DFT results

Task: estimate the r²SCAN+rVV10 result for In2TaNb2S6 [R32].
Answer: imaginary part of the interband dielectric function at 0.5 eV 2.3, imaginary part of the interband dielectric function at 0.75 eV 3.7, imaginary part of the interband dielectric function at 1 eV 5.0, imaginary part of the interband dielectric function at 1.25 eV 2.1, imaginary part of the interband dielectric function at 1.5 eV 4.9 and imaginary part of the interband dielectric function at 2 eV 8.3

Q: What does r2SCAN give for ZrNb2Al4 [I4/mmm]?
A: The ε′(633 nm) is 3.6 and the absorptive part ε_2 of the complex permittivity for 633 nm light is 18.

Q: What does r²SCAN+rVV10 give for N2O2Pt [R-3m, No. 166]?
A: The hull distance is 73 meV per atom, the cohesive energy per atom is 4.63 eV atom⁻¹, the density is 6.33 g/cc and the formation energy per atom including spin-orbit coupling is -0.365 eV atom⁻¹.

Q: What does r²SCAN+rVV10 give for C10H12ClNO [P-1, No. 2]?
A: The closest H–N contact distance is 1.02 Å, the closest C–H contact distance is 1.08 Å, the closest C–O contact distance is 1.23 Å, the minimum C–C interatomic distance is 1.38 Å and the closest C–Cl contact distance is 1.78 Å.